Calculated properties

the reaction HI* → H* + I* on Mo(110) precovered with 10.7 O per nm², 1.12 nm² cell / r2SCAN+rVV10//rev-vdW-DF2 (remark: the same calculation in rev-vdW-DF2 missed its lab check on clean surfaces' barriers; the layer has a lower arrangement that the search missed; the saddle is mainly another motion than the bond's breaking) / activation barrier relative to the adsorbed reactant: 0.29 eV
the reaction Ru(dmpd)* → Ru* + dmpd* on Ru(0001), dmpd: 2,4-dimethylpentadienyl / r2SCAN+rVV10//rev-vdW-DF2 (remark: the same calculation in rev-vdW-DF2 missed its lab check; the barrier may be too low, as DFT didn't follow the whole path) / activation barrier relative to the adsorbed reactant: 0.78 eV
splitting of chemisorbed SiClF₃ into adsorbed SiF₃ and a chlorine adatom on Si-terminated MoSi₂(112) with the tetragonal structure / r2SCAN+rVV10//rev-vdW-DF2 (remark: the same calculation in rev-vdW-DF2 missed its lab check) / activation barrier relative to the adsorbed reactant: 0.68 eV / transition-state energy relative to the gas-phase reactant: 0.37 eV
dissociation of adsorbed cyclo[C(CH₂CH₃)(O)CHCHCHCH] into cyclo[C(CH₂CH₃)(O)CHCCHCH]* and H* on Ir(211) / RPBE//rev-vdW-DF2 / activation barrier relative to the adsorbed reactant: 1.07 eV